First-principles data

## α-cristobalite SiO2(101) surface with 4.9 single silanol groups per nm², band of the O-H stretch of hydrogen-bonded OH bonded to Si (the lower in wavenumber of 2 such; one mode per cell) at the reacting site after the step Sn-O-H* + HfCl4 → Sn-O-HfCl3* + HCl (earlier: SnCl4 binds at O-H and loses Cl as HCl, then H2O replaces the grafted group's Cl with OH, releasing HCl (three times)), slab model with a cell area of 1.6 nm²
r2SCAN+rVV10 results
remark: such values missed their lab check in r2SCAN+rVV10; the product may have lower forms
harmonic wavenumber: 3586 cm-1
harmonic wavenumber with D in place of H: 2615 cm-1

## bare Ru(0001) surface, band of the skeletal bend at Ru bonded to C and 9 Ru (mixed with the skeletal bend at CH bonded to two C, Pt and Ru; skeletal bend at C bonded to three C and Pt; one mode per cell) at the reacting site after the step Pt(MeCp)Me3 → C9H15Pt* + H* (Pt(MeCp)Me3 dissociates at a C-H bond of the ring's methyl), slab model with a cell area of 1.0 nm²
GGA-PBEsol results
remark: such values missed their lab check in r2SCAN+rVV10; the product may have lower forms
harmonic wavenumber: 604 cm-1

## hexagonal La2O3 (P-3m1), N on O's site next to Si on La's site, charge +2, at a 4-fold site of O, C1 symmetry, local vibrational mode: the highest of 5, shared by the defect's N and Si
r²SCAN results
remark: its lab check passed, but had no case like this
harmonic wavenumber: 857 cm-1
harmonic wavenumber (³⁰Si in place of ²⁸Si at the defect's Si): 843 cm-1
harmonic wavenumber (¹⁵N in place of ¹⁴N at the defect's N): 856 cm-1
harmonic wavenumber (¹⁸O in place of ¹⁶O at an O 1.65 Å from the defect's Si): 840 cm-1

## bare Mo(110), gain peak (mostly the antisymmetric deformation of CH3 bonded to three Mo) in the infrared difference spectrum (after less before, reacting groups only, field normal to the surface, 20 cm-1 line width) of the step Pt(MeCp)Me3 → Pt(MeCp)Me2* + Me*, 1.1 nm² cell
r2SCAN+rVV10 results
remark: such values missed their lab check in r2SCAN+rVV10; other bonds also changed, which the equation doesn't show; the product may have lower forms
harmonic wavenumber: 1232 cm-1